At the hybrid DFT (HSE06) level, In on La's site in orthorhombic LaInO3 (space group Pnma) shows a transition level above valence band (+2/0) of 0.48 eV, a transition level below conduction band (+2/0) of 3.82 eV, a transition level above valence band (0/-2) of 3.51 eV and a transition level below conduction band (0/-2) of 0.80 eV. According to DFT (r2SCAN), the (001) surface plane of CuNb13O33 (space group C2/m, #12) (terminated by half a plane of NbO, with O beneath) has a surface energy of 1.19 J/m2. According to r²SCAN+rVV10, the (Sn_Te + Te_Sn) defect complex in cubic tin telluride (charge: 0) has an energy to exchange two nearby atoms of 1.56 eV. According to r²SCAN+rVV10, CrTeSe (space group C2/m, #12) has a volume of 24.0 Å³/atom. According to DFT (r2SCAN), F migration by the interstitial mechanism in Ga2O3 (space group C2/m) (β-phase, charge +1) (remark: The lowest form's or the saddle's largest moves, in the smaller cell and then in HSE06, add up to over 0.8 Å, so HSE06's value is less sure; At the highest saddle the closed shell isn't the lowest electronic state) has a migration barrier (along [0 1 0]) of 1.40 eV, a upper bound on the migration barrier (within the (2 0 -1) plane) of 2.47 eV and a upper bound on the migration barrier (in all three dimensions) of 2.57 eV. According to hybrid DFT (HSE06), O vacancy in Sn3O4 (space group P21/c) (site 4e at 0.23 0.68 0.5) (remark: further charges may be stable) has a transition level above valence band (+2/0) of 0.88 eV, a transition level below conduction band (+2/0) of 1.63 eV, a transition level above valence band (0/-1) of 2.21 eV and a transition level below conduction band (0/-1) of 0.30 eV. At the r²SCAN+rVV10 level, C10H10CoN4O4 (space group P2_1/c, #14) shows a calculated layer band gap of 1.69 eV and a calculated layer least direct gap within one spin of 1.72 eV. According to r²SCAN with HSE06 band edges, a Cu-on-Ga antisite (Cu(Ga)) in Cu2GaAlO4 (space group P-3m1, #164) (in the growth that favours it most) (remark: further charges may be stable) has a formation energy with Fermi level in mid gap of 0.33 eV. According to DFT (r2SCAN), the (111) surface plane of SrCaCuGeSi2 (space group Fmmm, #69) (CuSi-terminated, with SrCa beneath) has a work function of 3.29 eV. At the r²SCAN+rVV10 with HSE06 band edges level, H vacancy in C8H20Cl4N2Pb (space group P21/c) (site 4e at 0.48 0.71 0.28) (remark: further charges may be stable; By its imaginary polar vibration the perfect crystal would distort at 0 K, and these numbers are for the undistorted form) shows a unpaired electrons (charge +1) of 0.00, a unpaired electrons (charge 0) of 1 and a unpaired electrons (charge -1) of 0.00. According to PBE0, the O vacancy complexed with the O vacancy (V(O)–V(O)) in wurtzite beryllium oxide has a binding energy (positive if they attract) (v_O(+1) + v_O(+1) → v_O–v_O(+2)) of 0.15 eV, a binding energy (positive if they attract) (v_O(0) + v_O(+1) → v_O–v_O(+1)) of 0.23 eV, a binding energy (positive if they attract) (v_O(0) + v_O(0) → v_O–v_O(0)) of 0.16 eV, a binding energy (positive if they attract) (v_O(-1) + v_O(0) → v_O–v_O(-1)) of 0.92 eV and a binding energy (positive if they attract) (v_O(-2) + v_O(0) → v_O–v_O(-2)) of 1.22 eV. At the hybrid DFT (HSE06) level, the (201) surface of Ca2Ge7O16 (space group P-4b2) (ending in O over GeO, O, O and GeO, from the bulk band edges) shows an ionization energy of 8.34 eV.